First-principles data

Task: estimate the r²SCAN+rVV10 result for AgTa2S4 [#156].
Answer: Im ε_inter at ħω = 0.5 eV 0.12, Im ε_inter at ħω = 0.75 eV 0.00, Im ε_inter at ħω = 1 eV 0.01, Im ε_inter at ħω = 1.25 eV 1.7, Im ε_inter at ħω = 1.5 eV 4.0 and Im ε_inter at ħω = 2 eV 3.7

Task: estimate the r²SCAN result for Y2Pt3ZnSn4 [#115].
Answer: Y 4d orbital occupancy per atom 2.0, band center ε_4d − E_F of occupied Y states -2.34 eV, Pt 5d orbital occupancy per atom 9.1, band center ε_5d − E_F of occupied Pt states -3.69 eV, Zn 3d orbital occupancy per atom 10 and band center ε_3d − E_F of occupied Zn states -7.77 eV